We ran HSE06 on Lu1 Te2 Tl1 [P6₃/mmc, hexagonal] (using the CsLuTe₂ cell parameters) and found that its K0 is 17 GPa.

We ran PBEsol on Cd1 Fe8 [I4/mmm, tetragonal] and found that its magnetization M is 2.09 μ_B/atom.

We ran HISS on α-NbO2 [I41/a] and found that its computed VBM–CBM gap is 1.92 eV. In experiments on NbO2 (I41/a), the band gap is 0.88 eV.

When As1 Au3 S4 [Pmn2₁, orthorhombic] is calculated with PET-MAD-S 1.6 (machine-learned potential), the average volume per atom is 24.8 Å^3/atom.